Relaxed structures from a DFT study of In on As's site near the interface of HfO2 on In-terminated InAs(001)

They can include metastable forms and reference structures, such as a clean host or a free molecule. Learned potentials proposed many of the starting structures, and made any amorphous part.

A periodic cell (As39H2Hf42In49O95, charge +4), relaxed in r2SCAN:
227
Lattice="12.2171 0 0 0 12.2171 0 -0.5656 0.4822 28.2393" pbc="T T T"
In 0.346 9.704 0.06
In 0.523 2.475 0.441
In 8.986 4.194 0.486
In 3.023 0.327 0.639
In 9.461 11.927 0.569
In 2.759 6.628 0.755
As 4.674 8.054 1.73
As 10.874 8.076 1.69
As 1.267 4.754 1.794
As 7.473 10.815 1.782
As 10.789 1.519 1.885
As 4.767 1.91 1.898
As 1.652 10.812 2.043
In 9.255 3.243 3.226
In 2.993 3.401 3.265
In 12.045 6.303 3.336
In 9.149 9.345 3.259
In 6.213 0.256 3.377
In 3.145 9.336 3.532
In 0.042 12.258 3.514
In 5.805 6.661 3.612
As 1.553 1.769 4.823
As 7.683 1.836 4.838
As 1.458 7.786 4.849
As 4.494 4.824 4.893
As 10.584 4.784 4.878
As 7.67 7.891 4.892
As 10.583 10.837 4.919
As 4.634 10.994 4.917
In 3.014 0.245 6.412
In 9.132 0.238 6.42
In -0.016 3.254 6.364
In 6.078 3.288 6.392
In -0.049 9.323 6.407
In 2.932 6.323 6.473
In 9.075 6.279 6.454
In 6.119 9.442 6.458
As 10.677 1.744 7.906
As 4.512 1.787 7.914
As 10.623 7.815 7.923
As 4.528 7.878 7.888
As 1.5 10.871 7.881
As 1.403 4.805 7.973
As 7.518 4.819 7.958
As 7.642 10.925 7.993
In 5.993 0.209 9.424
In 9.122 3.286 9.386
In -0.067 12.347 9.402
In 2.961 3.288 9.464
In -0.11 6.35 9.532
In 5.981 6.359 9.483
In 9.128 9.306 9.513
In 3.004 9.357 9.463
As 7.557 1.768 10.835
As 1.395 1.713 10.9
As 10.516 4.839 10.999
As 4.411 4.881 11.002
As 7.52 7.83 11.049
As 1.443 7.889 11.036
As 10.757 10.756 10.995
As 4.54 10.857 10.983
In 9.046 12.307 12.192
In 6.067 3.346 12.329
In -0.182 3.217 12.385
In 2.929 12.396 12.373
In 9.002 6.316 12.631
In 2.87 6.36 12.62
In 6.04 9.368 12.622
In 0.082 9.388 12.763
As 4.546 1.744 13.696
As 10.297 1.751 13.733
As 7.762 10.886 13.945
As 1.347 4.619 14.023
As 7.35 4.766 14.16
As 10.669 7.705 14.158
As 4.335 7.98 14.179
As 1.602 11.105 14.223
In 6.024 12.419 15.147
In 11.892 0.449 15.26
In 3.127 3.184 15.302
In 8.582 2.835 15.463
In 11.629 5.589 15.477
In 5.532 6.099 15.521
In 9.444 9.527 15.594
In 3.25 9.729 15.931
O 11.161 10.807 15.98
O 10.19 4.181 16.099
O 5.15 10.851 16.22
O 3.923 4.885 16.288
O 6.619 1.752 16.515
O 2.869 1.785 16.765
O -0.086 1.973 16.812
H 8.441 9.366 16.976
O 9.41 1.798 17.156
O 1.611 9.245 17.301
O 8.545 6.564 17.472
O 11.007 8.353 17.587
O -0.338 5.355 17.689
O 5.602 6.39 17.675
Hf -0.226 10.118 17.681
Hf 10.772 3.246 17.789
O 4.134 9.065 17.846
Hf 1.491 1.667 18.075
Hf 5.677 10.394 18.137
Hf 5.808 1.82 18.32
Hf 3.967 5.272 18.25
O 0.858 11.922 18.318
Hf 10.313 6.7 18.393
O 7.53 11.44 18.436
O 10.163 10.945 18.517
O 4.768 3.432 18.626
O 4.893 12.285 18.58
Hf 9.063 0.526 18.715
O 6.994 8.933 18.743
O 2.368 3.935 18.766
O 2.334 6.51 18.769
Hf 7.192 6.898 18.797
O 9.763 4.6 19.123
Hf 2.579 8.65 19.071
O 0.146 3.097 19.216
O 7.528 2 19.308
Hf 0.8 5.176 19.465
O 10.034 2.13 19.629
Hf 8.694 9.957 19.561
O 0.464 9.575 19.664
O 2.59 1.263 19.762
O 7.176 5.045 19.782
O 9.065 7.74 19.767
O 2.896 10.538 19.826
O 11.735 6.809 19.959
O 5.35 10.374 20.25
Hf 8.469 3.524 20.256
O 4.234 7.846 20.261
Hf 3.378 3.145 20.448
Hf 1.204 11.458 20.402
Hf 4.205 12.046 20.515
O 4.969 1.814 20.597
O 4.526 5.128 20.554
O 8.998 11.796 20.602
O 11.734 12.529 20.575
O 6.798 7.327 21.046
Hf 11.526 2.379 21.082
O 2.09 5.014 21.123
O 1.694 7.797 21.242
Hf -0.182 8.378 21.207
O 10.167 9.517 21.179
O -0.389 4.498 21.476
Hf 5.519 8.874 21.509
O 7.624 9.723 21.573
Hf 6.376 5.323 21.667
Hf 3.326 6.626 21.661
O 1.315 2.564 21.797
Hf 8.708 7.877 21.875
O 2.585 12.148 21.878
O 9.616 3.203 21.96
O 6.817 3.371 21.955
O 8.524 5.733 22.039
Hf 10.53 11.502 21.98
O 5.679 12.188 22.036
O 0.319 10.416 22.152
O 3.758 2.973 22.488
Hf 5.495 1.917 22.642
O 10.637 7.335 22.569
O 11.165 1.224 22.7
O 3.815 8.634 22.669
Hf 10.346 5.093 22.786
O 5.1 6.394 22.807
Hf 1.271 4.479 22.945
Hf 7.211 11.339 23.012
O 8.975 12.324 23.066
Hf 2.278 1.41 23.269
O 2.822 5.641 23.535
O 5.957 9.717 23.521
Hf 9.642 1.936 23.804
O -0.09 5.636 23.886
O 8.377 8.113 23.87
O 4.09 0.959 24.042
O 10.673 10.476 24
O 6.802 1.09 24.074
O 10.834 3.568 24.15
O 0.86 12.522 24.197
Hf 0.595 10.494 24.263
O 1.668 3.105 24.359
O 0.243 8.498 24.634
Hf 4.053 9.176 24.565
O 6.303 5.065 24.731
O 9.558 5.802 24.684
Hf 10.422 7.833 24.701
Hf 4.513 5.997 24.771
O 2.625 10.597 24.888
O 7.881 10.829 24.888
O 8.338 3.044 24.976
O 5.497 7.731 25.228
O 2.983 7.61 25.262
Hf 7.12 9.01 25.294
O 10.455 0.879 25.378
Hf 7.978 4.93 25.749
Hf 11.275 4.77 25.796
Hf 9.72 11.183 25.794
O 5.128 10.455 25.916
Hf 3.879 12.203 25.899
Hf 7.106 1.738 25.967
Hf 0.195 0.922 26.101
Hf 1.138 7.309 26.096
O 9.377 8.954 26.056
O 2.304 1.292 26.163
O 3.98 4.428 26.229
O 11.283 6.849 26.233
O -0.145 11.029 26.163
Hf 2.14 3.541 26.315
O 1.079 5.26 26.288
O -0.044 2.983 26.497
O 5.207 1.479 26.572
O 8.246 12.638 26.79
O 9.765 4.391 27.065
O 7.019 3.524 27.206
O 7.869 6.275 27.286
O 7.017 9.113 27.322
H 2.774 6.561 27.413
O 0.976 8.467 27.696
In 4.973 3.281 27.801
O 10.063 10.994 27.794
O 3.685 11.634 27.834
In 8.715 8.089 27.979
O 0.362 0.852 28.07
In 5.337 10.213 28.142
O 2.095 3.025 28.214

A periodic cell (As39H2Hf42In49O95, charge +3, net moment 1 μB), relaxed in r2SCAN:
227
Lattice="12.2171 0 0 0 12.2171 0 -0.5656 0.4822 28.2393" pbc="T T T"
In 0.462 2.507 0.416
In 9.461 11.889 0.541
In 2.97 0.366 0.59
In 2.716 6.788 0.746
As 4.651 8.157 1.743
As 10.699 1.585 1.817
As 1.312 4.798 1.754
As 7.453 10.855 1.796
As 4.739 1.922 1.872
As 10.216 7.435 1.976
As 1.595 10.872 2.103
In 8.362 5.537 2.303
In 3.002 3.428 3.268
In 6.185 0.294 3.381
In 9.253 3.097 3.43
In 5.885 6.492 3.378
In 8.925 9.311 3.376
In 12.145 0.126 3.506
In -0.05 6.177 3.465
In 3.143 9.38 3.548
As 1.511 1.792 4.819
As 4.49 4.858 4.889
As 1.459 7.828 4.879
As 10.537 10.805 4.887
As 4.615 11.026 4.948
As 7.641 1.749 4.98
As 10.604 4.752 5.015
As 7.479 7.857 5.006
In 2.97 0.266 6.416
In 6.028 3.307 6.419
In -0.085 9.341 6.421
In 9.104 0.133 6.491
In 0.005 3.217 6.477
In 2.932 6.32 6.474
In 9.042 6.318 6.495
In 6.022 9.447 6.542
As 10.646 1.692 7.941
As 4.476 1.787 7.938
As 1.477 10.874 7.898
As 1.417 4.819 8.019
As 7.504 4.812 7.983
As 10.611 7.829 7.957
As 4.469 7.862 7.956
As 7.596 10.882 8.073
In 9.103 3.266 9.404
In -0.084 12.327 9.446
In 5.96 0.215 9.458
In 2.955 3.285 9.507
In 5.968 6.346 9.513
In 2.956 9.355 9.509
In -0.123 6.349 9.561
In 9.11 9.282 9.572
As 1.385 1.703 10.925
As 7.536 1.764 10.862
As 10.506 4.821 11.011
As 4.404 4.873 11.039
As 10.743 10.739 11.035
As 4.518 10.847 11.009
As 7.502 7.806 11.088
As 1.418 7.88 11.083
In 9.021 12.293 12.214
In -0.186 3.208 12.409
In 6.056 3.338 12.366
In 2.917 12.389 12.404
In 8.993 6.289 12.654
In 2.867 6.352 12.654
In 6.033 9.366 12.653
In 0.069 9.385 12.812
As 4.545 1.724 13.721
As 10.291 1.736 13.735
As 1.357 4.599 14.045
As 7.771 10.859 13.972
As 7.344 4.756 14.187
As 10.669 7.672 14.167
As 4.34 7.963 14.203
As 1.596 11.1 14.252
In 6.024 12.384 15.165
In 11.875 0.441 15.286
In 3.147 3.178 15.334
In 8.581 2.819 15.467
In 11.636 5.565 15.495
In 5.554 6.105 15.571
In 9.46 9.463 15.647
In 3.25 9.71 15.951
O 11.159 10.778 15.961
O 10.182 4.167 16.096
O 5.142 10.822 16.232
O 3.942 4.878 16.319
O 6.611 1.729 16.515
O 2.93 1.781 16.803
O -0.057 1.972 16.799
H 8.344 9.295 16.93
O 9.432 1.766 17.121
O 1.611 9.205 17.294
O 8.52 6.52 17.514
O 10.99 8.325 17.534
O -0.338 5.321 17.686
O 5.623 6.365 17.716
Hf -0.221 10.09 17.67
Hf 10.772 3.23 17.794
O 4.138 9.018 17.84
Hf 1.513 1.651 18.082
Hf 5.677 10.345 18.16
Hf 5.79 1.776 18.32
Hf 3.984 5.265 18.282
O 0.871 11.904 18.275
Hf 10.306 6.674 18.387
O 7.525 11.414 18.418
O 10.148 10.9 18.477
O 4.894 12.236 18.592
Hf 9.063 0.504 18.687
O 4.799 3.421 18.67
O 2.393 3.912 18.782
O 2.353 6.482 18.775
O 7.007 8.901 18.764
Hf 7.195 6.859 18.881
O 9.752 4.579 19.117
Hf 2.582 8.624 19.083
O 0.16 3.069 19.193
O 7.525 1.974 19.27
Hf 0.801 5.141 19.48
O 10.035 2.111 19.594
O 0.462 9.574 19.633
Hf 8.683 9.956 19.574
O 2.595 1.234 19.77
O 9.086 7.731 19.764
O 2.903 10.516 19.806
O 7.176 5.045 19.909
O 11.753 6.805 19.922
Hf 8.422 3.502 20.255
O 4.252 7.82 20.253
O 5.364 10.322 20.257
Hf 3.454 3.138 20.444
Hf 1.22 11.458 20.379
Hf 4.229 11.985 20.54
O 11.755 12.526 20.531
O 5.004 1.744 20.598
O 4.552 5.093 20.649
O 9.021 11.806 20.558
Hf 11.526 2.364 21.051
O 2.106 4.992 21.114
O 6.841 7.312 21.098
O 1.711 7.793 21.181
Hf -0.169 8.374 21.179
O 10.176 9.518 21.157
O -0.345 4.49 21.4
Hf 3.331 6.607 21.628
Hf 5.514 8.83 21.572
O 7.634 9.735 21.603
O 1.3 2.545 21.813
O 9.635 3.21 21.914
Hf 6.451 5.344 21.915
Hf 8.742 7.898 21.869
O 2.597 12.116 21.879
O 6.836 3.314 21.951
Hf 10.521 11.511 21.961
O 8.552 5.749 22.072
O 0.339 10.408 22.107
O 5.662 12.102 22.102
O 3.781 2.912 22.475
O 10.691 7.33 22.506
O 11.14 1.196 22.648
Hf 5.528 1.86 22.647
O 3.747 8.829 22.627
Hf 10.388 5.088 22.722
O 5.082 6.654 22.759
Hf 1.298 4.439 22.93
O 8.925 12.316 23.048
Hf 7.197 11.262 23.139
Hf 2.313 1.4 23.236
O 2.918 5.55 23.486
O 6.001 9.561 23.59
Hf 9.638 1.95 23.764
O -0.023 5.647 23.823
O 8.497 8.144 23.853
O 10.711 10.602 23.938
O 4.095 0.958 24.072
O 6.776 1.019 24.123
O 10.924 3.535 24.062
Hf 0.616 10.512 24.2
O 0.876 12.554 24.157
O 6.359 5.108 24.31
O 1.696 3.084 24.384
O 9.668 5.773 24.555
O 0.245 8.527 24.596
Hf 4.04 9.18 24.556
Hf 4.562 5.96 24.711
Hf 10.465 7.78 24.657
O 8.327 3.068 24.86
O 2.609 10.61 24.891
O 7.908 10.684 24.952
O 2.929 7.6 25.157
O 10.455 0.918 25.337
O 5.413 7.692 25.338
Hf 7.163 8.744 25.365
Hf 11.291 4.79 25.718
Hf 8.066 4.982 25.804
Hf 9.723 11.183 25.753
Hf 7.13 1.795 25.945
O 5.059 10.474 25.941
Hf 3.883 12.215 25.92
Hf 0.192 1.004 26.003
O 9.689 9.066 26.021
Hf 1.143 7.354 26.088
O -0.129 11.103 26.088
O 2.306 1.316 26.225
O 4.009 4.441 26.209
O 11.326 6.839 26.211
Hf 2.158 3.575 26.322
O 1.122 5.289 26.264
O 7.93 6.94 26.373
O -0.063 3.021 26.501
O 5.244 1.451 26.606
O 8.291 0.468 26.778
O 9.7 4.547 26.862
O 6.892 3.651 26.96
O 7.132 9.29 27.347
H 2.73 6.691 27.405
O 0.919 8.584 27.674
In 5.022 3.288 27.789
In 8.91 8.255 27.812
O 10.081 10.911 27.837
O 3.642 11.645 27.865
O 0.278 0.793 27.999
In 5.356 10.253 28.111
In -0.044 10.505 28.138
O 2.016 3.041 28.234

A periodic cell (As39H2Hf42In49O95, charge +2), relaxed in r2SCAN:
227
Lattice="12.2171 0 0 0 12.2171 0 -0.5656 0.4822 28.2393" pbc="T T T"
In 0.37 9.752 0.045
In 0.569 2.381 0.467
In 9.525 12.017 0.545
In 9.284 3.901 0.609
In 3.058 0.306 0.754
In 2.819 6.688 0.778
As 1.274 4.795 1.75
As 10.858 8.118 1.712
As 4.805 7.981 1.817
As 7.496 10.932 1.768
As 10.674 1.731 1.855
As 4.769 1.986 1.943
As 1.629 10.798 2.105
In 2.979 3.51 3.307
In 12.023 6.307 3.325
In 9.069 9.378 3.262
In -0.037 0.143 3.45
In 6.259 0.348 3.415
In 8.244 4.251 3.381
In 6.178 6.276 3.467
In 3.214 9.302 3.531
As 1.489 1.838 4.794
As 7.703 1.984 4.83
As 10.452 4.835 4.811
As 1.422 7.837 4.838
As 4.447 4.92 4.95
As 7.579 7.974 4.92
As 10.533 10.915 4.88
As 4.606 11.073 4.897
In 12.086 3.313 6.302
In 2.959 0.307 6.378
In 9.09 0.321 6.395
In 5.996 3.299 6.386
In 9.095 6.419 6.431
In -0.08 9.406 6.365
In 6.069 9.513 6.447
In 2.874 6.379 6.476
As 4.446 1.819 7.936
As 10.638 1.794 7.912
As 1.322 4.842 7.947
As 7.497 4.889 7.897
As 4.492 7.926 7.891
As 10.62 7.913 7.947
As 1.473 10.923 7.875
As 7.605 10.994 7.987
In -0.096 0.177 9.394
In 5.953 0.251 9.426
In 2.894 3.338 9.446
In 9.066 3.359 9.352
In 5.967 6.387 9.45
In -0.142 6.395 9.528
In 2.976 9.397 9.457
In 9.087 9.373 9.51
As 7.526 1.822 10.825
As 1.367 1.746 10.913
As 4.384 4.912 10.985
As 10.488 4.869 10.998
As 1.428 7.917 11.043
As 7.494 7.858 11.042
As 10.732 10.801 11
As 4.514 10.886 10.995
In 9.01 12.354 12.179
In 6.029 3.375 12.33
In -0.21 3.249 12.392
In 2.904 12.424 12.381
In 8.974 6.338 12.624
In 2.861 6.381 12.62
In 6.021 9.387 12.623
In 0.059 9.413 12.757
As 4.534 1.753 13.711
As 10.29 1.757 13.741
As 7.754 10.908 13.935
As 1.343 4.633 14.037
As 7.331 4.774 14.172
As 10.66 7.705 14.15
As 4.337 7.975 14.198
As 1.594 11.107 14.233
In 6.005 12.406 15.162
In 11.879 0.438 15.268
In 3.117 3.185 15.326
In 8.577 2.837 15.466
In 11.616 5.589 15.49
In 5.528 6.097 15.564
In 9.434 9.521 15.586
In 3.245 9.715 15.947
O 11.15 10.795 15.986
O 10.179 4.175 16.11
O 5.144 10.832 16.24
O 3.934 4.863 16.333
O 6.591 1.723 16.538
O 2.866 1.767 16.774
O -0.091 1.948 16.82
H 8.37 9.316 16.91
O 9.399 1.783 17.151
O 1.61 9.211 17.305
O 8.532 6.521 17.512
O 11.007 8.314 17.563
O -0.34 5.32 17.696
O 5.613 6.357 17.718
Hf -0.231 10.085 17.685
Hf 10.764 3.227 17.8
O 4.134 9.028 17.851
Hf 1.489 1.631 18.087
Hf 5.676 10.348 18.161
Hf 3.984 5.237 18.3
O 0.864 11.888 18.308
Hf 5.801 1.761 18.351
Hf 10.311 6.675 18.404
O 10.143 10.889 18.509
O 7.522 11.421 18.453
O 4.883 12.228 18.61
Hf 9.068 0.497 18.714
O 4.78 3.387 18.678
O 2.383 3.897 18.788
O 2.351 6.472 18.783
O 7.016 8.905 18.754
Hf 7.196 6.865 18.858
O 9.755 4.572 19.135
Hf 2.577 8.616 19.086
O 0.152 3.061 19.209
O 7.53 1.962 19.313
Hf 0.8 5.133 19.479
O 10.039 2.102 19.619
Hf 8.68 9.947 19.606
O 0.459 9.554 19.654
O 2.59 1.224 19.774
O 9.081 7.722 19.781
O 2.898 10.498 19.838
O 7.176 5.029 19.869
O 11.749 6.785 19.949
Hf 8.447 3.492 20.274
O 4.247 7.815 20.265
O 5.363 10.308 20.268
Hf 1.215 11.435 20.419
Hf 3.402 3.088 20.468
O 4.987 1.732 20.617
O 4.551 5.092 20.622
O 9.028 11.794 20.596
Hf 4.223 11.971 20.561
O 11.753 12.505 20.563
Hf 11.531 2.341 21.077
O 2.109 4.979 21.113
O 6.83 7.301 21.081
O 1.703 7.776 21.205
Hf -0.177 8.359 21.208
O 10.172 9.495 21.184
O -0.356 4.469 21.433
Hf 3.327 6.606 21.643
Hf 5.518 8.821 21.577
O 7.634 9.71 21.623
O 1.316 2.517 21.825
Hf 6.403 5.313 21.801
O 9.633 3.186 21.942
Hf 8.736 7.865 21.898
O 2.598 12.12 21.9
O 6.826 3.319 21.958
Hf 10.53 11.477 22.001
O 8.536 5.717 22.077
O 0.335 10.377 22.136
O 5.683 12.091 22.097
O 3.783 2.912 22.497
O 10.679 7.303 22.544
O 11.128 1.18 22.67
Hf 5.519 1.844 22.655
O 3.762 8.737 22.657
Hf 10.371 5.059 22.756
O 5.094 6.554 22.779
Hf 1.286 4.433 22.923
O 8.95 12.256 23.108
Hf 7.195 11.246 23.161
Hf 2.307 1.373 23.326
O 2.872 5.58 23.496
O 5.984 9.569 23.593
Hf 9.647 1.899 23.821
O -0.054 5.595 23.865
O 8.475 8.103 23.882
O 10.708 10.515 23.977
O 4.131 0.919 24.058
O 6.801 1.023 24.119
O 10.895 3.507 24.108
O 0.827 12.5 24.158
Hf 0.612 10.47 24.263
O 1.688 3.099 24.355
O 6.322 5.062 24.465
O 9.642 5.733 24.606
O 0.245 8.473 24.64
Hf 4.054 9.168 24.583
Hf 4.499 5.967 24.742
Hf 10.452 7.783 24.72
O 8.329 3.065 24.885
O 2.626 10.599 24.899
O 7.874 10.67 24.988
O 2.946 7.579 25.195
O 5.422 7.678 25.326
O 10.476 0.877 25.374
Hf 7.164 8.748 25.418
Hf 11.309 4.736 25.749
Hf 7.965 5.005 25.666
Hf 9.709 11.152 25.785
Hf 3.906 12.193 25.947
Hf 7.107 1.798 25.955
O 5.069 10.444 25.971
Hf 0.216 0.895 26.085
O 2.307 1.294 26.055
Hf 1.153 7.296 26.123
O 9.616 9.018 26.086
O 4.007 4.429 26.198
O 11.316 6.788 26.24
O -0.101 11.016 26.154
Hf 2.165 3.52 26.31
O 1.111 5.235 26.262
O 7.89 6.88 26.409
O -0.05 2.968 26.514
O 5.215 1.508 26.593
O 8.253 0.487 26.76
O 9.668 4.514 26.96
O 6.99 3.654 27.098
H 2.772 6.596 27.406
O 7.097 9.208 27.401
O 0.994 8.489 27.703
In 4.996 3.311 27.827
O 10.095 11.061 27.786
In 8.808 8.088 27.932
O 3.692 11.676 27.882
O 0.455 0.794 28.043
O 2.124 2.985 28.197
In 5.357 10.203 28.201

A periodic cell (As39H2Hf42In49O95, charge +2), relaxed in r2SCAN:
227
Lattice="12.2171 0 0 0 12.2171 0 -0.5656 0.4822 28.2393" pbc="T T T"
In 0.319 9.656 0.028
In 0.749 2.696 0.472
In 9.465 12.069 0.543
In 3.131 0.144 0.793
In 2.663 6.812 0.918
In 7.055 3.478 0.967
As 10.865 8.021 1.677
As 10.799 1.719 1.768
As 4.672 8.181 1.8
As 7.478 10.924 1.806
As 4.828 1.777 1.909
As 1.397 4.778 1.982
As 1.53 10.758 2.085
In 8.96 3.087 3.13
In 9.109 9.357 3.198
In 12.128 0.137 3.422
In 3.129 3.218 3.354
In 11.916 6.208 3.371
In 6.034 0.149 3.523
In 5.752 6.643 3.594
In 3.024 9.302 3.603
As 1.49 1.724 4.842
As 10.38 4.649 4.792
As 7.615 1.676 4.944
As 4.519 4.786 4.939
As 1.368 7.687 4.877
As 7.645 7.872 4.862
As 10.564 10.823 4.879
As 4.529 10.864 5.056
In 12.085 3.216 6.314
In 6.08 3.223 6.437
In 9.028 6.238 6.419
In -0.101 9.295 6.39
In 9.093 0.12 6.464
In 2.931 0.206 6.459
In 2.884 6.242 6.481
In 6.083 9.329 6.506
As 10.63 1.683 7.91
As 4.457 1.75 7.937
As 4.471 7.787 7.924
As 10.576 7.771 7.909
As 1.436 10.813 7.914
As 1.32 4.734 7.956
As 7.5 4.791 7.98
As 7.59 10.835 8.038
In 5.946 0.163 9.434
In 9.1 3.244 9.391
In -0.114 12.308 9.424
In 2.894 3.243 9.471
In -0.144 6.317 9.524
In 5.939 6.291 9.514
In 9.091 9.231 9.539
In 2.964 9.305 9.479
As 7.522 1.732 10.83
As 1.351 1.669 10.924
As 4.351 4.828 11.019
As 10.493 4.803 11.003
As 10.713 10.709 11.004
As 4.5 10.81 10.995
As 1.405 7.844 11.055
As 7.476 7.772 11.071
In 9.003 12.267 12.197
In 6.03 3.304 12.332
In -0.21 3.191 12.41
In 2.899 12.358 12.39
In 8.971 6.264 12.64
In 6.018 9.338 12.642
In 2.844 6.331 12.654
In 0.05 9.363 12.778
As 4.529 1.696 13.7
As 10.264 1.713 13.731
As 1.322 4.59 14.044
As 7.763 10.83 13.952
As 7.325 4.725 14.157
As 10.639 7.667 14.152
As 4.328 7.945 14.2
As 1.565 11.08 14.24
In 6.027 12.37 15.137
In 11.859 0.444 15.294
In 3.145 3.179 15.303
In 8.55 2.79 15.47
In 11.59 5.564 15.488
In 5.56 6.087 15.568
In 9.451 9.446 15.666
In 3.241 9.718 15.939
O 11.125 10.791 15.977
O 10.137 4.166 16.092
O 5.149 10.822 16.22
O 3.955 4.863 16.262
O 6.629 1.71 16.491
O 2.827 1.743 16.71
O -0.112 1.987 16.798
H 8.284 9.314 16.909
O 9.404 1.773 17.151
O 1.59 9.233 17.302
O 10.955 8.346 17.526
O 8.489 6.541 17.569
O 11.834 5.359 17.67
O 5.627 6.341 17.717
Hf -0.247 10.113 17.686
Hf 10.729 3.251 17.801
O 4.13 9.042 17.819
Hf 1.48 1.694 18.055
Hf 5.673 10.356 18.156
Hf 5.811 1.76 18.308
Hf 3.966 5.248 18.267
O 0.816 11.932 18.27
Hf 10.281 6.712 18.422
O 10.125 10.912 18.512
O 7.513 11.44 18.461
O 4.746 3.352 18.551
O 4.874 12.24 18.57
Hf 9.069 0.516 18.727
O 2.337 3.89 18.699
O 2.342 6.494 18.755
O 6.992 8.917 18.805
Hf 7.158 6.866 18.933
O 9.741 4.595 19.136
Hf 2.576 8.65 19.071
O 0.114 3.101 19.192
O 7.523 1.989 19.291
Hf 0.777 5.158 19.439
O 10.024 2.13 19.622
O 0.427 9.62 19.649
Hf 8.654 9.988 19.627
O 2.565 1.208 19.724
O 9.089 7.786 19.794
O 2.887 10.531 19.804
O 11.752 6.836 19.942
O 7.21 5.073 19.991
O 4.305 7.861 20.198
Hf 8.428 3.497 20.291
O 5.359 10.359 20.255
Hf 3.413 3.142 20.401
O 4.414 5.08 20.381
Hf 1.207 11.504 20.359
Hf 4.215 12.011 20.528
O 4.977 1.769 20.574
O 9.027 11.85 20.617
O 11.731 12.548 20.562
O 2.07 5.002 21.048
Hf 11.515 2.393 21.073
O 1.751 7.849 21.113
O 6.902 7.35 21.16
Hf -0.141 8.416 21.207
O 10.194 9.559 21.204
O -0.35 4.515 21.418
Hf 3.349 6.592 21.488
Hf 5.548 8.86 21.551
O 7.655 9.786 21.611
O 1.318 2.564 21.741
Hf 8.792 7.978 21.91
O 2.582 12.143 21.866
O 9.651 3.242 21.96
O 6.845 3.328 21.954
Hf 10.534 11.547 22.018
Hf 6.641 5.37 22.068
O 8.632 5.828 22.14
O 5.66 12.146 22.083
O 0.347 10.45 22.155
O 3.771 2.977 22.436
Hf 5.504 1.893 22.64
O 5.084 6.539 22.617
O 10.732 7.396 22.559
O 3.811 8.751 22.628
O 11.182 1.231 22.696
Hf 10.435 5.12 22.776
Hf 1.319 4.491 22.882
Hf 2.275 1.425 23.217
Hf 7.185 11.362 23.196
O 8.969 12.348 23.157
O 2.872 5.685 23.382
O 6.016 9.641 23.564
O 0.016 5.681 23.835
Hf 9.719 1.969 23.895
O 8.519 8.2 23.894
O 4.053 1.005 24.049
O 10.745 10.649 24.037
O 6.737 1.067 24.118
O 10.96 3.572 24.119
O 1.706 3.13 24.29
O 6.462 5.177 24.253
Hf 0.632 10.569 24.271
O 0.915 12.605 24.293
Hf 4.081 9.205 24.542
O 9.717 5.815 24.6
Hf 4.572 6.029 24.583
O 0.26 8.558 24.607
Hf 10.459 7.832 24.724
O 2.628 10.583 24.837
O 8.312 3.089 24.851
O 7.891 10.733 25.005
O 3.028 7.592 25.234
O 5.485 7.711 25.228
Hf 7.178 8.802 25.391
O 10.568 0.958 25.46
Hf 11.384 4.814 25.749
Hf 8.137 4.949 25.842
Hf 9.704 11.242 25.809
O 5.102 10.451 25.921
Hf 3.92 12.236 25.926
Hf 7.038 1.853 26.02
O 4.011 4.609 25.956
Hf 1.176 7.349 25.997
O 9.675 9.1 26.114
Hf 0.293 0.958 26.224
Hf 2.291 3.555 26.209
O 1.221 5.338 26.216
O 11.365 6.866 26.238
O 2.373 1.399 26.259
O 0.015 11.094 26.272
O 7.922 6.916 26.384
O 0.101 3.074 26.549
O 5.291 1.228 26.613
O 8.28 0.551 26.756
O 9.79 4.562 26.883
O 7.041 3.647 27.102
O 7.104 9.223 27.396
H 3.043 6.481 27.732
O 1.067 8.437 27.674
O 10.111 11.139 27.823
O 3.606 11.501 27.828
In 8.821 8.083 27.885
In 5.421 10.325 28.107
O 0.608 1.117 28.227
O 2.43 3.599 28.174
In 4.14 4.975 28.172
